Simulation summary

Compound	Symmetry	Case	Method	Remark	Result
RuAl2	I4/mmm	under uniaxial strain of +2% in the [110] direction	GGA-PBEsol	-	reflectance at 589 nm 44.58 %; refractive index at 589 nm 4.840; extinction coefficient at 589 nm 0.908; refractive index at 193 nm 2.107; extinction coefficient at 193 nm 2.952
Cr2MoVN4	P3m1	4% unlike-species pairs, P3m1 ordering	HSE	-	calculated band gap 0.00 eV
silicon ditelluride	P6_3/mmc	-	HSE	doubtful: it includes the strain energy of another functional's geometry	energy of formation 0.32 eV per atom
Ba2YFe3O8	P4/mmm	under biaxial strain of -2.25% in the (100) plane, other dimensions fixed	GGA-PBEsol	-	net moment 0.72 μB per atom
calcium astatide	P-3m1	(0001)-plane biaxial strain: +1%	HSE06+D3	-	calculated smallest direct gap 3.826 eV; hole mass (harmonic mean over directions) 0.606 m_e; energy relative to the unstrained cell 0.766 meV/atom; mean in-plane stress, positive in tension 0.292 GPa
YLu3Cu4C4	Amm2	-	GGA-PBEsol	-	energy relative to the I-42m order -0.004 meV/atom
FeAu2In	Pmmm	+3% uniaxial strain along [100], other dimensions held	HSE	-	net moment 0.00 μB per atom
LiH4PCO3	P2_1/c	under uniaxial strain of -2.4% in the [010] direction	HSE06+D3(BJ)	-	calculated smallest direct gap 7.946 eV; hole mass (harmonic mean over directions) 4.280 m_e; energy relative to the unstrained cell 0.689 meV/atom; uniaxial stress, positive in tension -0.958 GPa
Hf2ZrN2	R3m	-	PET-OMat-S (machine-learned potential)	-	volume 14.2 Å³ per atom
NbSi3C2Ge2	P-4m2	-	r²SCAN	-	density 4.915 g/cm³; mean distance to the nearest neighbour 2.112 Å; lattice constant a 3.060 Å; lattice constant c 12.50 Å; mean distance from the Nb site to its 4 nearest neighbours 2.677 Å
TaMo3S7Te	P3m1	-	PBEsol+DMFT	-	largest lasting moment of a d shell in the paramagnet 0.075 μB; largest instantaneous moment of a d shell 1.751 μB; mass enhancement of the quasiparticles 1.012
Y3PdMg2	P4/mmm	-	r²SCAN	-	density of states within about 0.2 eV of the Fermi level 0.828 states/eV per atom
CaTiH4	R-3m	on the lattice of SrTiH4	HISS	-	calculated band gap 0.00 eV
CaRuC	P4/nmm	at a pressure of 4.5 GPa	AM05	-	density of states within about 0.2 eV of the Fermi level 0.516 states/eV per atom
BaPbRhGe2	I4mm	-	r²SCAN	-	density of states within about 0.2 eV of the Fermi level 0.359 states/eV per atom
Fe5Co2Ni	R3m	+1.2% biaxial strain in the (0001) plane	HSE	-	calculated band gap 0.00 eV